Calculated properties

With r2SCAN+rVV10, we obtain for Al0.67Sc0.33N in the NaCl (B1) structure containing 2.08% magnesium and 2.08% hafnium on the metal sites (stress-free, one quasi-random Al30Sc16HfMgN48 cell) an average QTAIM atomic charge of Al of 2.52 e, an average QTAIM atomic charge of Sc of 1.89 e, an average QTAIM atomic charge of Mg of 1.71 e, an average QTAIM atomic charge of Hf of 2.42 e and an average QTAIM atomic charge of N of -2.29 e.